First-principles data

| Formula | Case | Method | Remark | Result |
|---|---|---|---|---|
| polar orthorhombic (Pca21) Hf0.5Zr0.5O2 with Zn on 3.12% of the cation sites and W on 3.12% of the cation sites | zero stress, single Hf15Zr15ZnWO64 SQS cell, homogeneous polarization switching with polar and spacer layers interchanged | r2SCAN+rVV10 | not checked against measurements | energy of the switched state referenced to the as-built state, dopants staying on the same sites -0.7 meV per formula unit; Ps along c (ΔP/2) 52.8 μC/cm² |
| Rh(acac)(CO)2* on Rh(211) with 5.6 Al per nm² preadsorbed | 1.78 nm² cell, acac: acetylacetonate | rev-vdW-DF2 | it may split as it lands | net Bader charge of the adsorbate -2.08 e; change in surface work function after adsorption -0.32 eV; highest harmonic vibrational frequency of the adsorbate 3080 1/cm |